[r2SCAN+rVV10] a-SiO₂ (4.1 OH/nm²), band of the symmetric Hf-O stretch of OH bonded to Hf (mixed with the motion of the slab's own bonds; one mode per cell) at the reacting site before the step O-H* + O-Hf(OH)3* → (O)2Hf(OH)2* + H2O (earlier: HfCl4 binds at O-H and loses Cl as HCl, then H2O replaces the grafted group's Cl with OH, releasing HCl (three times)), 1.5 nm² surface cell (remark: one small patch, and a learned potential made the glass; less sure, as it couples to atoms that were held): share of the named motion in the band = 46 %